First-principles data

Task: estimate the PET-OMat-S (machine-learned potential) result for tetragonal Mo2WTiSi8 (#123).
Answer: shear modulus (VRH average) 140.2 GPa, Young's modulus (Voigt–Reuss–Hill average) 335.4 GPa, elastic stiffness c11 305.6 GPa, elastic stiffness c12 143.5 GPa, elastic stiffness c13 90.88 GPa and elastic stiffness c33 393.1 GPa

Q: What does DFT-LDA give for trigonal SnPbGe$_2$Te$_6$ (P312, No. 149) ((0001) plane strained biaxially by -1%)?
A: The theoretical electronic band gap is 0.0 eV.

Q: What does r²SCAN give for cubic MnPd$_2$Cu (Fm$\bar{3}$m, No. 225)?
A: The mass per unit volume is 9.795 g cm⁻³, the nearest-neighbor distance averaged over all atoms is 2.632 angstrom, the a-axis lattice constant is 6.079 angstrom and the average Mn-site bond length (8 nearest neighbors) is 2.632 angstrom.

Task: estimate the SCAN+rVV10 result for rhombohedral ScZn$_2$SbS$_6$ (R3, No. 146).
Answer: direction-averaged hole mass m$_h$ (harmonic mean) 0.837 m0

Task: estimate the r²SCAN result for tetragonal BaSr$_3$Hf$_4$O$_{12}$ (P4/mmm, No. 123) (in the BaSr$_3$Ti$_4$O$_{12}$ lattice) (remark: without LO-TO splitting).
Answer: highest Γ-point phonon frequency 1014 cm⁻¹

Task: estimate the r²SCAN result for tetragonal TiNb$_3$V$_2$Bi$_2$ (I4mm, No. 107).
Answer: density of states N(E) averaged over approximately E$_F$ ± 0.4 eV 0.720 states/eV per atom, ω$_{max}$(Γ) of the simulation cell 257.0 cm⁻¹ and mixing enthalpy with respect to P4/mmm Ti$_2$VBi and P4/mmm Nb$_2$VBi -3.291 meV atom⁻¹

Task: estimate the PET-OMAD-S (machine-learned potential) result for Cd3BeSeTe3 (R3m).
Answer: formation energy per atom -0.4 eV per atom

Q: What does PET-OMat-S (machine-learned potential) give for orthorhombic ZrTiGe$_2$O$_8$ (Immm, No. 71) (external pressure of 10 GPa) (remark: without LO-TO splitting)?
A: The highest Γ-point phonon frequency is 834 cm⁻¹.

Task: estimate the vdW-DF2 result for monoclinic K$_2$MgGeSe$_3$S (Cm, No. 8).
Answer: electron band mass 0.69 m0

Task: estimate the GGA-PBEsol result for orthorhombic Ag$_4$Si (Cmmm, No. 65) (in the Pd$_4$Si lattice).
Answer: ρ(300 K) 6 micro-ohm cm

Q: What does GGA-PBEsol give for monoclinic Ba$_2$SeS$_2$ (C2/m, No. 12)?
A: The direction-averaged hole mass m$_h$ (harmonic mean) is 0.834 m0, the shear modulus (VRH average) is 18.17 GPa, the Young's modulus (Voigt–Reuss–Hill average) is 47.86 GPa, the ω$_{max}$(Γ) of the simulation cell is 249.6 cm⁻¹, the ν$_{VRH}$ is 0.317 and the longitudinal sound velocity v$_l$ (polycrystalline) is 3.823 km s⁻¹.

Task: estimate the r²SCAN result for tetragonal perovskite PbTiO$_3$ (uniaxially strained by -1% along [100]).
Answer: energy relative to the unstrained structure 0.530 meV atom⁻¹ and stress along the uniaxial loading direction (positive for tension) -1.278 GPa

Q: What does HSE give for orthorhombic Li$_2$MgCl$_2$Br$_2$ (Cmmm, No. 65)?
A: The formation energy per atom is -1.8 eV per atom.

Task: estimate the optB88-vdW result for rhombohedral Na$_2$BrI (R$\bar{3}$m, No. 166).
Answer: theoretical electronic band gap 3.5 eV

Task: estimate the HSE result for Ge6SSeTe4 (P3m1) (-3% biaxial strain in the (0001) plane) (remark: doubtful: the gap is so narrow that the bands may be crossed or inverted).
Answer: theoretical E$_g$ (direct) 0.923 eV

Q: What does HSE give for tetragonal BaO2 (I4/mmm)?
A: The theoretical electronic band gap is 3.8 eV.

Task: estimate the r2SCAN+D3(BJ) result for beta-B$_2$O$_3$.
Answer: theoretical E$_g$ (direct) 9.742 eV

Q: What does r²SCAN give for Cd4SbAsI2 (I-4)?
A: The ω$_{max}$(Γ) of the simulation cell is 231.8 cm⁻¹ and the mixing enthalpy with respect to I$\bar{4}$2d Cd$_2$AsI and I$\bar{4}$2d Cd$_2$SbI is 1.818 meV atom⁻¹.

Task: estimate the r²SCAN result for tetragonal InGa$_2$P$_3$ (I$\bar{4}$m2, No. 119) (external pressure of 2 GPa).
Answer: frequency of the lowest Γ-point optical mode (negative values denote imaginary frequencies) 72.17 cm⁻¹, direction-averaged lattice contribution to the thermal conductivity at room temperature 53.40 W m-1 K-1, phonon thermal conductivity κ$_{ph}$ in the plane normal to c at room temperature 60.44 W m-1 K-1 and average κ$_L$ at room temperature (isotopically pure) 56.06 W m-1 K-1

Q: What does r2SCAN+SOC give for hexagonal Ta$_4$Ti$_3$ (P6/mmm, No. 191) (in the Ta$_4$V$_3$ lattice)?
A: The density of states N(E) averaged over approximately E$_F$ ± 0.2 eV is 1.285 states/eV per atom.

Task: estimate the Stillinger-Weber (force field) result for 8H-ZnS ((10$\bar{1}$0) plane strained biaxially by -3.6%).
Answer: energy relative to the unstrained structure 21.96 meV atom⁻¹ and average in-plane stress (tensile positive) -5.840 GPa

Q: What does HSE give for trigonal Pt$_9$Al$_2$Ga (P$\bar{3}$m1, No. 164) (remark: without LO-TO splitting)?
A: The highest Γ-point phonon frequency is 236 cm⁻¹.

Task: estimate the GGA-PBEsol result for tetragonal Hg$_3$WN$_4$ (I$\bar{4}$2m, No. 121) (remark: without LO-TO splitting).
Answer: highest Γ-point phonon frequency 844 cm⁻¹

Task: estimate the LAK result for CaCu5-type SrPt$_5$ (+2.4% (10$\bar{1}$0) biaxial strain, out-of-plane dimension fixed).
Answer: density of states N(E) averaged over approximately E$_F$ ± 0.2 eV 0.611 states/eV per atom

Q: What does HSE give for trigonal Ti$_2$CuAl$_3$ (P3m1, No. 156)?
A: The atomic volume is 16 Å3/atom.

Task: estimate the rigid-ion Morse (force field) result for 2H-CuAlO$_2$ (P6$_3$/mmc, No. 194) ((11$\bar{2}$0) plane strained biaxially by +2%).
Answer: energy relative to the unstrained structure 12.28 meV atom⁻¹ and average in-plane stress (tensile positive) 9.510 GPa

Task: estimate the PET-MAD-S 1.6+D3(BJ) (machine-learned potential) result for rhombohedral Bi$_3$AsSe$_3$Te$_3$ (R3m, No. 160).
Answer: shear modulus (VRH average) 18.71 GPa, Young's modulus (Voigt–Reuss–Hill average) 47.58 GPa, elastic stiffness c11 72.22 GPa, elastic stiffness c12 22.40 GPa, elastic stiffness c13 23.14 GPa and elastic stiffness c33 41.32 GPa

Q: What does PBEsol+D3(BJ) give for CaHOBr (P63mc)?
A: The theoretical E$_g$ (direct) is 4.332 eV.

Task: estimate the GGA-PBEsol result for orthorhombic In$_3$P$_2$As (Pmn2$_1$, No. 31).
Answer: formation energy per atom -0.2 eV per atom

Task: estimate the DFT-LDA result for orthorhombic CaPtPb$_2$O$_6$ (Cmmm, No. 65).
Answer: frequency of the lowest Γ-point optical mode (negative values denote imaginary frequencies) 67.69 cm⁻¹

Q: What does HSE give for trigonal Y$_3$PdAg$_2$ (P$\bar{3}$m1, No. 164) (remark: without LO-TO splitting)?
A: The highest Γ-point phonon frequency is 153 cm⁻¹.

Q: What does revM06 give for CsK2Br3 (Immm) (at 6 GPa)?
A: The theoretical electronic band gap is 7.3 eV.